Computed values

Formula	Space group	System	Theory	Remark	Result
LuCuGe	P6₃mc	treated as non-magnetic	r2SCAN	-	density 9.76 g/cm^3; cohesive energy (E_coh) 4.74 eV/atom; total DOS at the Fermi energy 0.116 per eV per atom
Ag₂Au₄S₃	P3̄m1	-	r2SCAN+rVV10	-	magnetization M 0.0 μB/atom
HgIn₂Se₄	I4̄	-	r2SCAN+rVV10	-	ΔEf -0.6 eV/atom
NaV4O10	Pna21	-	r2SCAN+U	the magnetic order is undecided	magnetization M 0.1 μB/atom
YbMg₂As₂	P3̄m1	-	r2SCAN	-	shear modulus of elasticity 43.1 GPa; E-modulus 103 GPa
LiMnS₂	C2/m	-	r2SCAN	-	cell volume per atom 16 A^3/atom
Rb₃Na₂Lu₅O₁₀	P1̄	-	r2SCAN	-	ΔEf -2.9 eV/atom
Ir₂Os₃ReO₁₂	P2/m	-	PBEsol	the magnetic order is undecided	magnetization M 0.1 μB/atom
Co₄ZnAl₃	Im3̄m	-	r2SCAN	-	ΔEf -0.4 eV/atom
MnCrSe2	C2/m	-	r2SCAN	-	calculated Eg (direct) 0.42 eV
MnIn2	P4/mmm	-	r2SCAN	-	cell volume per atom 23 A^3/atom
EuCdSi	P6₃/mmc	-	r2SCAN	-	density 6.60 g/cm^3; cohesive energy (E_coh) 3.10 eV/atom; total DOS at the Fermi energy 0.31 per eV per atom
LiLa4AuO8	Cmmm	-	r2SCAN	-	shear modulus of elasticity 56 GPa; E-modulus 146 GPa
LaCeOs₄B₄	F222	-	PBE	-	cell volume per atom 15 A^3/atom
Rb₂Nb₂O₅S	P4mm	-	HSE06	-	calculated Eg (direct) 2.46 eV
Na₂CuP	Cmcm	-	HSEsol	-	calculated Eg (direct) 1.43 eV; density 3.03 g/cm^3; formation energy with respect to competing phases -40 meV/atom